First-principles data

We ran r²SCAN on N substituting for C in TiNbAlC in P-6m2 (25% N) and found that its density of states within about 0.4 eV of the Fermi level is 0.353 states/eV per atom. We ran GGA-PBE on a neutral Si vacancy (next to 5 Si and 5 W) in W2GeSi3 in Amm2 (36-atom cell) and found that its density of states within about 0.4 eV of the Fermi level is 0.297 states/eV per atom. When a neutral Zr vacancy defect (VZr) in Zr$_3$C$_2$ in R$\bar{3}$c (simulation box of 30 atoms) is calculated with GGA-PBEsol, the density of states within about 0.4 eV of the Fermi level is 0.611 states/eV per atom. When a neutral W vacancy defect (VW) (8-fold site) in NbW$_2$Mo$_2$ in I4mm (simulation box of 25 atoms) is calculated with GGA-PBE, the density of states within about 0.4 eV of the Fermi level is 0.666 states/eV per atom.